First-principles data

According to HSE06, Lu4SiSe3 in I4/mmm has a calculated band gap E_g of 0.0 eV.
At the N12 level, Pd4In3Sn3 in P2/c shows a calculated band gap E_g of 0.0 eV.
At the PBEsol level, Sr2Au6In in Fm-3m shows a calculated band gap E_g of 0.0 eV.
At the HSE06 level, Ca2Pd2Zn in Immm (strained +5.4% in shear between [010] and [100]) shows a calculated band gap E_g of 0.0 eV.
According to HSEsol, C2H6N10S2 in P-1 has a calculated band gap E_g of 3.4 eV.
At the DD-PBE0 level, Cs3ScF6 in Fm-3m shows a calculated band gap E_g of 11.0 eV.
At the HSE06 level, CaTiPb2O6 in P4mm shows a calculated band gap E_g of 1.6 eV.
According to GW (G0W0@PBEsol), PbO2 in Fm-3m has a calculated band gap E_g of 0.0 eV. Measurements on PbO2 (β, P42/mnm) find an optical gap of 1.7 eV.
At the HSE06 level, TiS2 in C2/m shows a calculated band gap E_g of 1.1 eV. Measurements on TiS2 (C6 (CdI2 type), P-3m1) find an optical gap of 0.7 eV (298 K, near-stoichiometric, slightly Ti-rich).
At the HSE06 level, HfPo in F-43m shows a calculated band gap E_g of 0.0 eV.
According to HSE06, Ru2Ni3Al3Si2 in Amm2 (+3% biaxial strain in the (001) plane, other dimensions held) has a calculated band gap E_g of 0.0 eV.
According to r²SCAN, CrOF2 in P4/mmm (remark: not the ground state) has a calculated band gap E_g of 0.0 eV.
At the N12 level, Zn3P2O8 in P-1 (uniaxial strain ∥ [010]: -0.75%) shows a calculated band gap E_g of 3.8 eV.
At the HSE06 level, TaSiP in P4/nmm shows a calculated band gap E_g of 0.0 eV.
At the r²SCAN level, LaY3Si4 in Cm (Cm atomic arrangement with 44% mixed pairs) shows a calculated band gap E_g of 0.0 eV.
At the PBEsol level, ordered TiV2Mo0.5W0.5C2 in Cm shows a calculated band gap E_g of 0.0 eV.